{"compound": "1T-Te2Ti", "system": "substitutional Ge impurity at the Ti site (GeTi), 5.56% Ge", "method": "LDA", "density of states within about 0.4 eV of the Fermi level [states/eV per atom]": 0.525}